Relaxed structures from a DFT study of Na on Cu's site next to interstitial H in Cu2O (Pn-3m)

They can include metastable forms, forms that only their symmetry keeps from distorting, and reference structures, such as a clean host or a free molecule. Many lattices were held, and may come from another functional. Learned potentials proposed many of the starting structures, and made any amorphous part.

A supercell with the defect (79 Cu, 1 H, 1 Na and 40 O atoms, charge +1), relaxed in r2SCAN:
121
Lattice="-8.494 4.247 8.494 8.494 -8.494 4.247 8.494 4.247 8.494" pbc="T T T"
Cu 2.133 0.043 2.135
O 3.204 -1.024 3.196
Cu 6.289 -6.381 4.198
Cu -2.154 2.11 4.242
Cu 4.253 -4.21 4.275
Cu 2.138 -2.097 4.253
Cu 4.281 0.002 4.28
Cu 0.044 0.071 4.254
O 5.315 -3.137 5.321
O -3.199 1.05 5.318
O 1.141 1.133 5.277
O 5.357 1.02 5.376
Cu 8.289 -2.321 6.192
Cu 0.03 2.151 6.337
Cu 8.433 -6.421 6.378
Cu 6.367 -4.237 6.352
Cu 4.246 -2.085 6.39
Cu -2.142 -0.024 6.38
Cu 2.152 0.045 6.364
Cu 6.443 -0.04 6.418
Cu -4.254 2.126 6.373
Cu 4.263 2.126 6.375
O 7.397 -5.32 7.424
O -1.079 -1.096 7.437
O 7.548 -1.128 7.421
O -5.307 3.19 7.439
O -1.071 3.17 7.409
O 3.154 3.21 7.381
O 7.449 3.152 7.413
O 3.178 -1.03 7.452
Cu 10.713 -6.338 8.425
Cu -2.181 2.114 8.428
Cu 4.228 -4.225 8.519
Cu 2.121 -2.111 8.503
Cu 6.411 -2.125 8.489
Cu -0.003 -0.021 8.47
Cu 4.269 0.01 8.508
Cu 8.544 -0.009 8.519
Cu 2.117 2.13 8.453
Cu 6.392 2.104 8.497
Cu 0.001 4.224 8.472
Cu 8.314 -4.237 8.614
Cu 10.614 -1.472 9.126
O 9.613 -3.156 9.391
O -3.311 1.073 9.445
O 1.073 1.044 9.518
O 1.063 -3.185 9.56
O 5.302 -3.146 9.558
O 5.346 1.049 9.583
O 9.526 1.135 9.604
Cu 10.601 -4.213 10.547
Cu 8.537 -2.166 10.537
Cu -2.256 -0.005 10.495
Cu 2.127 -4.248 10.617
Cu 6.37 -4.232 10.602
Cu -0.07 -2.141 10.569
Cu 4.239 -2.097 10.64
Cu 12.695 -2.106 10.62
Cu 2.12 -0.003 10.611
Cu 6.414 -0.031 10.628
Cu 0.015 2.092 10.595
Cu 4.265 2.117 10.624
Cu -4.291 2.156 10.57
Cu -2.112 4.245 10.617
Cu 2.128 4.217 10.611
Cu 6.344 4.281 10.619
Cu 8.459 2.192 10.654
Cu 10.598 0.199 10.803
O -1.21 -1.079 11.557
O 7.499 -1.116 11.653
O 3.167 -1.043 11.715
O 11.669 -1.013 11.721
O -1.032 3.171 11.655
O 3.172 3.152 11.691
O 7.429 3.277 11.714
Cu -0.191 0.085 12.557
Cu 4.252 -4.238 12.748
Cu 12.701 -4.245 12.722
Cu 2.117 -2.173 12.711
Cu 6.407 -2.14 12.732
Cu 4.308 0.007 12.713
Cu 8.518 -0.018 12.737
Cu 2.172 1.97 12.685
Cu -2.073 2.118 12.745
Cu 6.42 2.138 12.738
Cu 10.621 -2.116 12.763
Cu 0.042 4.176 12.765
Cu 4.237 4.218 12.755
Cu -2.098 6.336 12.782
Cu 2.137 6.332 12.772
O 1.035 -3.179 13.797
O 5.324 -3.178 13.805
O 9.562 -3.218 13.787
O 13.754 -3.185 13.798
O 1.12 0.814 13.764
O 5.387 1.042 13.785
O 9.572 1.067 13.797
O 1.104 5.23 13.835
H 1.506 -0.07 13.961
Cu 4.256 -2.097 14.849
Cu 4.456 2.258 14.826
Cu 8.511 -2.156 14.861
Cu 12.705 -2.124 14.879
Cu 6.418 -0.04 14.867
Cu 10.61 0.005 14.888
Cu 8.499 2.115 14.864
Cu 2.148 4.137 14.879
Cu 0.027 6.308 14.879
O 3.202 -0.992 15.836
Na 2.186 0.91 15.823
O 7.46 -1.11 15.948
O 3.131 2.982 15.922
O 11.664 -1.059 15.961
Cu 4.176 4.162 16.904
Cu 4.405 -0.219 17.015
Cu 8.519 -0.029 16.995
Cu 6.344 2.08 16.991
Cu 2.098 6.42 17.011
O 5.272 1.036 18.077
Cu 6.366 -0.02 19.119
Cu 8.482 -0.005 21.219
